amorphous mixed oxide of indium, gallium and zinc in the atomic proportions 4:2:3, O atom (of a hydroxyl; neighbours In at 2.08 Å (which has 6 O), In at 2.20 Å (5 O); H at 0.971 Å; 0.97 Å from the defect) at interstitial H (charge +1; as a hydroxyl; nearest metals Ga at 2.4 Å, Zn at 2.5 Å, In at 2.5 Å, Zn at 2.7 Å and In at 2.7 Å); LAK ΔSCF on r²SCAN geometries (remark: a learned potential made the glass; without the cell's charged background, about 0.2 eV higher per unit of positive charge); O 1s core-level shift (CLS) from the mean O binding energy in the pristine film: 1.65 eV
Cu(111) with an adatom, 1.37 nm² supercell; r²SCAN+rVV10; E_vac − EF: 4.63 eV
process InFCl2(g) + e⁻ → InCl2(g) + F⁺(g) + 2e⁻; r²SCAN-D4//ωB97X-D3(BJ) (remark: not checked against measurements); thermodynamic threshold energy at 0 K: 21.94 eV
wurtzite AlN alloyed with La at 16.7% of the cation sites, (0001)-oriented film at 0% biaxial strain, single Al40La8N48 special quasirandom structure, monodomain; r²SCAN+rVV10; electronic (clamped-ion) part of the piezoelectric coefficient e33: -0.64 C/m²; e33 (internal-strain contribution): 1.81 C/m²; clamped-ion elastic stiffness constant c33: 400 GPa
thermal ALD of Rh on Rh(111) from Rh(acac)3, then chd, doses: 10 Pa for 2 s then 100 Pa for 10 s, with 5 s purges, acac: acetylacetonate, chd: 1,3-cyclohexadiene; a mean-field microkinetic model on r²SCAN+rVV10//rev-vdW-DF2 (worse than guessing on published processes) (remark: this model missed its lab check; the model has no sink for the precursor's carbon, so any that stays limits growth; the slab's lower magnetic state isn't used; no growth of Rh, with solid C favoured; that may be false, as this functional puts deposition too far uphill; not yet steady); net areal density of Rh atoms added per cycle at 200 °C: 0.00 atoms/nm²
P substituting for Si at the coincidence interface of C54 TiSi2(001) with Ru(0001), area per solute atom 0.79 nm², surface unit cell ratio 1:3, rotation angle 29.9°, Ru strain 2% and 1.4%, axis convention a < b < c; r²SCAN (remark: this method missed its lab check; an idealized interface, with no sites tried inside the Ru; the conductor would break within itself first); Rice-Wang change in work of separation per solute atom, solute on the TiSi2 fracture surface (negative if embrittling): -0.36 eV; W_sep(segregated) − W_sep(clean) per unit area, solute on the TiSi2 fracture surface: -0.07 J m-2
OH-passivated 4H-SiC(0001) (one ligand per surface Si) with 1.0 Si–OH sites per nm² converted to Si–F, reaction OH(surface) + 1/2 F2(g) → F(surface) + 1/2 O2(g) + 1/2 H2(g), 0.98 nm² supercell; HSE06//r²SCAN+rVV10 (remark: r2SCAN+rVV10 missed its lab check on metals; on the hexagonally stacked one of this polytype's two terraces; the starting surface has a lower form); avg. reaction energy, zero to current coverage: -0.50 eV
amorphous InGaZnO4 (a-InGaZnO4), O atom (bonded to 2 In and 2 Zn at 1.97 to 2.19 Å), pristine, quenched model 1; r²SCAN with semicore states (remark: such values missed their lab check; a learned potential made the glass); oxygen-17 quadrupolar coupling C_Q: -2.94 MHz